Computed values

## Fe2Pt (R32), on the lattice of Ru2Pt
r²SCAN+rVV10 results
density of states within about 0.2 eV of the Fermi level: 1.009 states/eV per atom
spin polarisation near the Fermi level: -70.34 %
largest spin moment on one atom: 3.138 μB

## CoAl₂ (Cmmm, orthorhombic)
SevenNet-0 (machine-learned potential) results
remark: doubtful: it relaxed to a cell whose proportions differ from the given one's by over 8%
formation energy: -0.40 eV/atom

## PtAgCu2 (C2/m)
DFT (PBE) results
remark: doubtful: it includes the strain energy of another functional's geometry
formation energy: 0.02 eV/atom

## Si4Ge3C (P-43m), +1% biaxial strain in the (111) plane
DFT (PBEsol) results
lattice constant a: 5.262 Å
density: 3.902 g/cm³
mean distance to the nearest neighbour: 2.149 Å
shortest distance from Ge to its first shell of neighbours: 2.366 Å
longest distance from Ge to its first shell of neighbours: 2.382 Å
strain normal to the (111) plane: -0.441 %

## bcc Fe
RPBE results
bulk modulus: 171 GPa
experimental value: bulk modulus 172 GPa (polycrystal, 298 K)

## beta-Ge₃N₄, (0001) plane strained biaxially by +3%, remaining dimensions unchanged
PW91 results
electron effective mass: 0.20 m_e

## LaAuTi₂O₆ (P4/mmm, tetragonal)
DFT (PBE) results
volume: 12.0 Å³/atom

## NiPdRh₄S₈ (F-43m, cubic), (001)-plane biaxial strain: -1.2%
DFT (PBE) results
volume: 16.9 Å³/atom